With r2SCAN meta-GGA, we obtain for Ga$_{2}$Co$_{4}$FeV in R$\bar{3}$m an incompressibility of 196 GPa.

Calculations on GaLa$_{3}$O$_{6}$ in Cmc2$_{1}$ with r2SCAN meta-GGA yield an incompressibility of 124 GPa.

Calculations on Mo$_{2}$ZnO$_{4}$ in Fd$\bar{3}$m with r2SCAN+U yield an incompressibility of 169 GPa.

With r2SCAN+rVV10, we obtain for BeNaAsO$_{4}$ in I$\bar{4}$ an incompressibility of 67 GPa.

Calculations on Ga$_{4}$AuPd$_{3}$Eu$_{2}$ in P$\bar{4}$m2 with r2SCAN meta-GGA yield an incompressibility of 80 GPa.

Calculations on MnRh$_{2}$Sb in I4/mmm with r2SCAN meta-GGA yield an incompressibility of 183 GPa.

With r2SCAN meta-GGA, we obtain for yttrium sulfide (Y$_{2}$S$_{3}$) in Pnma an incompressibility of 83 GPa.

Calculations on IrFeMg in Imma with r2SCAN meta-GGA yield an incompressibility of 149 GPa.